Calculated properties

compound	space group	system	functional	remark	energy relative to the most stable terrace site [eV]
Cu	Fm-3m	adsorbed atomic H on the (100) surface, unreconstructed, with the step along [011], on the vicinal (9 -1 1) surface with terraces 11.4 Å wide, one H per 7.6 Å of step, with H at the step, bonded to 1 Cu of the step's edge and 2 Cu of the step's foot	RPBE on rescaled PBEsol geometries	not checked against measurements	0.08
Ru	P63/mmc	adsorbed atomic H on the (0001) surface, unreconstructed, with the A step (close-packed, with a square microfacet), on the vicinal (01-19) surface with terraces 10.5 Å wide on average, between A and B steps in turn, one H per 8.1 Å of step, with H at the step, in an fcc hollow, bonded to 1 Ru of the step's foot and 2 Ru of the terrace	RPBE on rescaled PBEsol geometries	not checked against measurements	0.05
rhodium	Fm-3m	atomic oxygen adsorbed on the (111) surface, unreconstructed vicinal (332), close-packed B-type steps (triangular microfacet), terrace width 12.3 Å, one O per 8.0 Å of step length, O in an fcc site at the step, bound to 2 step-edge and 1 terrace Rh	RPBE on rescaled PBEsol geometries	not checked against measurements	-0.16
molybdenum	Im-3m	atomic nitrogen adsorbed on the (110) surface, N adsorbed at the step and coordinated to 2 Mo in the edge row and 1 Mo in the terrace, on unreconstructed stepped (5 4 -1) with 11.5 Å terraces and steps parallel to [1-11], one N every 8.1 Å along the step	RPBE on rescaled PBEsol geometries	not checked against measurements	0.12
Ag	Fm-3m	adsorbed atomic Cl on the (111) surface, unreconstructed, with the A step (close-packed, with a square microfacet), on the vicinal (557) surface with terraces 14.1 Å wide, one Cl per 8.6 Å of step, with Cl at the step, in an fcc hollow, bonded to 1 Ag of the step's edge and 2 Ag of the terrace	DFT (PBEsol)	not checked against measurements	-0.03
nickel	Fm-3m	atomic oxygen adsorbed on the (111) surface, stepped (557) face without reconstruction, close-packed A ledges with square microfacets, 12.0 Å terrace width, one O adatom per 7.3 Å of ledge, sitting in an hcp hollow halfway across the terrace and binding 3 terrace Ni atoms	RPBE on rescaled PBEsol geometries	not checked against measurements	0.12
Pt	Fm-3m	adsorbed atomic O on the (111) surface, unreconstructed, with the B step (close-packed, with a triangular microfacet), on the vicinal (332) surface with terraces 12.8 Å wide, one O per 8.3 Å of step, with O at the step, in an fcc hollow, bonded to 2 Pt of the step's edge and 1 Pt of the terrace	r2SCAN+rVV10 on rescaled PBEsol geometries	not checked against measurements	-0.23